First-principles data

crystal	space group	case	method	lowest zone-center optical phonon frequency (negative if imaginary) [1/cm]
Zr2TiAu	P4/mmm	+1.6% equibiaxial strain in (100)	HSE06 hybrid DFT	85.59
WPtRu	P4/nmm	-	r2SCAN meta-GGA	49.19
Ca2ZnSnN	P4/mmm	-	DFT (PBEsol)	-55.17
CClF3	Cmc21	at 6 GPa	MACE-MPA-0+D3(BJ) (machine-learned potential)	77.73
Sc2ZrIn	P4/mmm	+2% equibiaxial strain in (001)	HSE06 hybrid DFT	113.0
PdSeO3	P21/m	-2.4% equibiaxial strain in (001)	DFT-LDA	95.25
Co2Al2Si	P-3m1	-	MACE-MPA-0 (machine-learned potential)	198.5
Yb2BiTe	R-3m	-	DFT (PBEsol)	77.17